Calculated properties

MnRhP [P4/nmm]
functional: r²SCAN
formation energy: -0.63 eV per atom

thallium cadmium tin sulfide (Tl2CdSnS4) [I-42m, No. 121]
functional: HSE
calculated least direct gap: 1.54 eV

Cr5O12 [Pbcn], element: Li
functional: r2SCAN+U
mean binding energy of Li in the voids: 3.18 eV per atom
mean voltage on filling with Li: 3.18 V
swelling on filling with Li: 1.0 %
Li atoms taken up per formula unit: 0.5
energy above rivals once filled with Li: 45 meV per atom

Ni2In-type MnCoSi [P63/mmc]
functional: r²SCAN
density: 6.68 g/cm³

magnesium vanadium fluoride (MgVF6) [P-1, No. 2]
functional: r2SCAN+U
remark: the magnetic order is undecided
largest atomic moment: 0.79 μB
magnetisation: 0.12 T
lead of parallel spins over the best other order: 0.0 meV per magnetic atom

Li2Cu2F7 [Cc]
functional: r²SCAN
energy above competing phases: 57 meV/atom

Gd2MnCl [P3m1]
functional: GGA-PBE
formation energy: -0.76 eV per atom

P4S6 [P21/m]
functional: HSE
calculated least direct gap: 3.06 eV

uranous oxide (UO2) [Cmce, No. 64]
functional: r²SCAN
formation energy: -3.69 eV per atom
experimental value: UO2 (cubic, Fm-3m): formation enthalpy = -1085 kJ/mol (298 K)

LaSbF8 [Cccm, No. 66]
functional: r²SCAN
magnetic moment: 0.00 μB per atom

strontium lanthanum chromium nitride (Sr3La3Cr2N7) [R3, No. 146]
functional: the learned potential PET-OMATPES, at its own relaxed structure and not DFT's
volume in a learned potential, at its own relaxed structure: 16.53 Å³ per atom
formation energy in a learned potential, at its own relaxed structures: -1.163 eV per atom
energy above rivals in a learned potential, at its own relaxed structures: 53 meV per atom

L12 FePt3
functional: r2SCAN with spin-orbit coupling in second variation
orbital moment of the most magnetic atom in r2SCAN: 0.039 μB

ThTeSe2 [P2_1/m, No. 11]
functional: r2SCAN+rVV10
magnetic moment: 0.00 μB per atom

manganese(IV) oxide (MnO2) [P2_1/c, No. 14]
functional: r²SCAN
share of O p in the valence edge: 71 %

cesium sodium lead chloride (CsNa2Pb2Cl7) [I4/mmm, No. 139]
functional: r²SCAN
volume: 31.0 Å³ per atom

vanadium iridium boride (V2Ir6B) [Fm-3m, No. 225]
functional: r²SCAN
magnetic moment: 0.25 μB per atom